Computed values

Si(100)-p(2×2) (clean, buckled dimers), N atom (bonded to 2 C and Al, and to Si of the surface; one of 2 alike) of intact adsorbed Al(NMe2)3, surface concentration Γ = 0.85 nm⁻² by r2SCAN on r2SCAN+rVV10 geometries → ground-state partial charge on N from Bader analysis -1.58 e, Bader charge on N in the core-hole state, including the charge of the hole -1.38 e, extra electrons in the adsorbate's Bader volumes with the core hole relative to the ground state (overestimate of charge transfer) 0.25
rutile TiO2 supercell (8 formula units) with 3 Ce substituting for Ti, stress-free C2 structure, single quasirandom configuration, undistorted rutile axes chosen so that a ≤ b by r2SCAN+rVV10 (remark: not checked against measurements) → lattice parameter a 4.855 Å, cell parameter along the b axis 4.855 Å, unit-cell dimension c 3.184 Å, volume per f.u. 37.46 Å^3, max. cell-angle deviation from 90° 3.2 deg
the Y adatom on Al-terminated D019 Al3Y(10-11), ideal cut, lowest-energy termination by r2SCAN + transition-state theory with r2SCAN vibrations (remark: this method missed its lab check on pure metals' adatoms; its lowest form is Y on Al's site plus Al adatom; uses lower magnetic states in which it wasn't relaxed; this ideal face wouldn't be stable in equilibrium) → lg D_defect (D in cm²/s, 300 °C, along [010]) -8.3, log10 of the surface diffusion coefficient for mass transport times layer thickness, δD_s in cm³/s, at 100 °C along [010] for the stoichiometric crystal -38.1, log10 of the surface diffusion coefficient for mass transport times layer thickness, δD_s in cm³/s, at 300 °C along [010] for the stoichiometric crystal -27.7, log10 of the surface diffusion coefficient for mass transport times layer thickness, δD_s in cm³/s, at 400 °C along [010] for the stoichiometric crystal -24.8
bare Mo(110), reaction InMe3 → InMe2* + Me* (InMe3 = trimethylindium) at a full inhibitor layer of (dimethylamino)trimethylsilane (bound by SiMe3(NMe2) → SiC5H14N* + ½ H2; 2.0 per nm²), less one molecule per cell,, 1.54 nm² cell, gas at 10 Pa by transition-state theory on rev-vdW-DF2//r2SCAN+rVV10 (remark: not checked against measurements; an upper limit; with estimated vibrations) → base-10 logarithm of the reactive sticking coefficient, 250 °C 0.0
V_O defect in amorphous Ga2O3, model 1 (180 atoms/cell), Fermi level at EC, reservoir ½O2 by DD-PBE0 (remark: a learned potential made the glass; not checked against measurements; the highest saddle's energy is only estimated) → E_f + Em (lowest formation energy, long-range migration barrier), q = +2 6.82 eV
fluorinated (-111) surface of monoclinic HfO2 with 18.3 fluorine atoms per square nanometer, one impact of a neutral 15 eV Ar atom, incident along the normal, on a line that passes 1.14 Å from F 1.0 Å above the top and 1.30 Å from Hf 0.5 Å below the top, slab at 0 K by r2SCAN molecular dynamics (remark: the total energy wasn't well conserved; one trajectory, not a mean) → kinetic energy of the remaining atoms at the end of the simulation (262 fs) 4.73 eV, final potential energy gain after 262 fs 5.24 eV, energy dissipated by the damping representing the surrounding solid by the end of the 262 fs run 2.87 eV
cubic Au [Fm-3m], nickel replacing gold at the intrinsic stacking fault on the (111) plane by RPBE on r2SCAN geometries (remark: not checked against measurements; this method finds another magnetic state) → ΔE_seg (site adjacent to the fault plane, nearest position, negative = segregation favored) 0.063 eV, minimum segregation energy among sites near the fault, negative if attractive 0.004 eV
borophosphosilicate glass (Si28B6P4O75, B:P:Si = 3:2:14), one NO molecule, at one cell's bottleneck, in a ring of 5 Si, 1 B, 1 P and 7 O atoms, centred 2.21 Å from the nearest atom of the undisturbed glass, closest contact N to B 2.52 Å, at the transition state by r2SCAN+rVV10 (remark: the glass is a bond-switching model; the search can miss sites where the gas takes an electron or reacts) → total Bader charge of the molecule -0.01 e, integrated spin density on the molecule divided by the free-molecule value 0.96, molecular bond length 1.164 Å, displacement of the most displaced atom of the amorphous host 0.44 Å, ΔE_strain of the amorphous host 0.27 eV
2H-AlN, point defect Zr_Al by DD-RSH-CAM (remark: this method missed its lab check on levels) → zero-phonon line for hole capture in charge state 0 5.20 eV, Franck-Condon shift dFC for capture of a hole by a center of charge 0 0.84 eV, average phonon energy for hole capture in charge state 0 81 meV, lower bound on the Huang–Rhys factor S for hole capture in charge state 0 10.3, classical NMP hole-capture barrier (initial charge state 0) 5.69 eV, luminescence peak if a centre of charge 0 captures a hole radiatively 4.36 eV
amorphous Al2O3 surface with OH at an areal density of 7.2 nm⁻², N atom (bonded to 2 H and N; donating an H bond to O) of intact adsorbed N2H4, surface concentration Γ = 0.90 nm⁻² by r2SCAN on r2SCAN+rVV10 geometries (remark: one small patch, and a learned potential made the glass; the surface is metastable, as it has a lower form) → ground-state partial charge on N from Bader analysis -0.80 e, Bader charge on N in the core-hole state, including the charge of the hole -0.93 e, extra electrons in the adsorbate's Bader volumes with the core hole relative to the ground state (overestimate of charge transfer) 0.13
elementary step Ni(CH3N(CH3)CH2C(CH3)O)* ⟶ Ni* + CH3N(CH3)CH2C(CH3)O* on Al/Ni-terminated NiAl(110) by rev-vdW-DF2 (remark: this method missed its lab check) → ETS − EIS, with the adsorbed reactant as initial state 1.00 eV
model native oxide of Cu: Cu2O(100), bridging OH coverage 5.6 per nm², H2 adsorbed, lateral cell area 1.43 nm², under 10 Pa of gas by transition-state theory on rev-vdW-DF2//r2SCAN+rVV10 (remark: not checked against measurements) → log10 θ_mol,eq (fractional, non-reactive) at 250 °C -7.2